DFT results

Crystal; System; Functional; Remark; Result
a free-standing (111) film of 5 cation layers cut from polar orthorhombic (Pca21) Hf0.5Zr0.5O2; polar axis c, Hf and Zr in alternate planes, with 2 × (O replaced by 2 F) on each face per 45 Å² cell; r2SCAN on r2SCAN+rVV10 geometries; not checked against measurements; "energy of the parent bulk crystal relative to the bulk monoclinic (P21/c) phase 54.6 meV per cation; vacuum level offset ΔE_vac (positive polar face minus negative polar face) -3.17 eV"
a free-standing (101) film of 8 cation layers cut from polar orthorhombic (Pca21) ZrO2; polar axis c, with 1 × (O replaced by NH) on each face per 37 Å² cell; HSE06 on r2SCAN+rVV10 geometries; not checked against measurements; energy of the parent bulk crystal relative to the bulk monoclinic (P21/c) phase 62.7 meV per cation